hexagonal Cu2Sn3 (space group No. 194), (0001) slab, t_film = 12.6 Å by HSE06 (remark: doubtful: it includes the strain energy of another functional's geometry) -> E_surf 0.68 J m-2
tetragonal CaLa4N4 (space group No. 87) by PET-OMat-S (machine-learned potential) -> Voigt–Reuss–Hill shear modulus 41.69 GPa, E_VRH 105.2 GPa, stiffness matrix element C11 108.1 GPa, stiffness matrix element C12 45.25 GPa, stiffness matrix element C13 55.44 GPa, stiffness matrix element C33 142.1 GPa
monoclinic ordered SnS0.25Se1.75 (space group No. 8), isolated sheet, 2 layers thick by LDA (remark: doubtful) -> E_vac − E_VBM 6.00 eV
orthorhombic MoNiSi (space group No. 62), (0 0 1) slab, t_film = 10.4 Å by HSE06 -> DOS within ~0.2 eV of EF 0.514 states/eV per atom
orthorhombic Ta5Co (space group No. 65), (1 0 0) slab, t_film = 9.1 Å by HSE06 -> DOS within ~0.2 eV of EF 0.639 states/eV per atom
tetragonal Ba2CuO4 (space group No. 139), gold substitutional on copper, site fraction 1/5 by r²SCAN -> cell parameter a 4.046 Å, unit cell dimension c 12.95 Å, average bond length at the dopant site (6 nearest neighbors) 2.037 Å, atomic volume change ΔΩ/Ω0 2.110 %
BaGa (space group I4/mmm), (100) surface, 14.6 Å film by GGA-PBEsol -> DOS within ~0.2 eV of EF 0.949 states/eV per atom
Nb3Ni5Sb5 (space group C2) by r²SCAN -> cell parameter a 13.04 Å, lattice parameter b 5.945 Å, unit cell dimension c 9.236 Å, mass density 7.708 g/cc, average distance from each atom to its closest neighbor 2.481 Å, conventional unit cell angle β 134.7 °
InAlSe3, isolated sheet by GGA-PBEsol (remark: doubtful) -> electron affinity 5.14 eV
monoclinic SrZnSn2 (space group No. 11), (1 1 0) slab, t_film = 9.8 Å by HISS (remark: doubtful: the cells may differ in a second way, such as a distortion that only some of them made, so their differences needn't come from the stated change) -> work function 3.71 eV
hexagonal Zr4C2SbS (space group No. 187), (11-20) slab, t_film = 6.8 Å by vdW-DF2 (remark: doubtful: it includes the strain energy of another functional's geometry) -> E_surf 1.61 J m-2
AlB2-type MgB2 (space group P6/mmm), Be substituting for Mg, 1 in 24 by r²SCAN -> ΔE_sub 1.18 eV
hexagonal CaMg6Cu6 (space group No. 191), neutral vacancy on the magnesium sublattice (15-fold site), 39 atoms per supercell, pure elements as reference by BEEF-vdW (remark: doubtful: it includes the strain energy of another functional's geometry) -> formation energy E_f 1.45 eV
tetragonal Ti2Al3 (space group No. 139), (1 0 0) slab, t_film = 8.3 Å by HSE06 -> calculated VBM–CBM gap 0.00 eV
tetragonal Zr5AlPb2 (space group No. 140), (1 0 1) slab, t_film = 12.3 Å by GGA-PBEsol -> work function 3.70 eV
trigonal TiSi3TaC5 (space group No. 156), zirconium substitutional on tantalum, site fraction 1/4 by PET-OMAD-S (machine-learned potential) -> ΔE_sub -0.08 eV
rhombohedral MgCd3ZnTe5 (space group No. 160) by GGA-PBEsol -> lowest zone-center optical phonon frequency (negative if imaginary) 18.37 cm-1
LaCu2SnSb (space group P4/nmm), (110) surface, 8.8 Å film by r²SCAN -> DOS within ~0.2 eV of EF 0.353 states/eV per atom
orthorhombic LaYAl2O6 (space group No. 44) by r²SCAN -> calculated VBM–CBM gap 4.67 eV
GaAl2PAs2 (space group Immm), (100) surface, 7.2 Å film by GGA-PBEsol -> work function 4.98 eV
NaCl-type SnSe, iron substitutional on tin, site fraction 1/16 by r²SCAN (remark: doubtful: the cells may differ in a second way, such as a distortion that only some of them made, so their differences needn't come from the stated change) -> ΔE_sub 1.03 eV
CsInVCl6 (space group P312), neutral V interstitial, 27-atom cell by PBEsol+DMFT (remark: not the ground state) -> max. long-lived d moment (PM state) 2.972 Bohr magnetons, maximum equal-time d-shell moment 3.074 Bohr magnetons
tetragonal La5AgZn4 (space group No. 123), (1 1 0) slab, t_film = 7.9 Å by HSE06 -> calculated VBM–CBM gap 0.00 eV
GeSe2 (space group Fdd2) by B1WC -> calculated width of the largest electronic gap close to EF 2.580 eV, calculated HOMO-LUMO gap 2.580 eV; vs experimental value: GeSe2 (amorphous): optical gap = 2.2 eV (optical absorption)